DFT results

Crystal; Case; Functional; Remark; Result
unsupported (001) nanosheet comprising 6 cationic layers of m-HfO2 (P21/c); H2O coverage of 4 per 26 Å² on each side; HSE06 on r2SCAN+rVV10 geometries; "not checked against measurements; some molecules are loosely bound and turn easily; sensitive to the arrangement of H; the k-mesh can miss a band edge"; "average ionization potential of the two surfaces 7.54 eV; electron affinity χ (two-surface average) 1.76 eV; calculated electronic band gap (counting any surface states) 5.8 eV"
a free-standing (101) film of 6 cation layers cut from tetragonal (P42/nmc) Hf0.5Zr0.5O2; indexed on a 3.6 × 3.6 × 5.2 Å cell, Hf and Zr in alternate planes, 1×2 cell, bare; one-shot HSE06 on r2SCAN+rVV10 orbitals and geometries; "this method missed its lab check; the k-mesh can miss a band edge"; "ionisation energy from the bulk band edge (face with the higher vacuum level) 8.28 eV; IP (bulk VBM, lower-vacuum-level side) 8.25 eV"